Computed values

[MS2] ordered Fe3Si0.75Ge0.25 (Pm-3m) (remark: doubtful: the cells may be in different spin or electronic states, so their differences needn't come from the stated change): volume per atom = 10.7 Å^3/atom
[DFT-r2SCAN] ScNiP (Pnma), (100) surface, 12.5 Å film: work function = 4.65 eV
[DFT-r2SCAN] YPtP (P-6m2), (11-20) surface, 8.2 Å film: density of states within about 0.2 eV of the Fermi energy = 0.309 states/eV per atom
[DFT (LDA)] Cu3 O1 Ti3 (Fd-3m), In substituting for Cu (12-fold site), 1 in 12 (remark: doubtful: the average over energy may be far from the value at the Fermi level itself, and can even change the other way): density of states within about 0.4 eV of the Fermi energy = 0.898 states/eV per atom